First-principles data

According to r2SCAN-L, Rb2AlGaSiGe in Cm has a hole mass (harmonic mean over directions) of 0.124 m_e.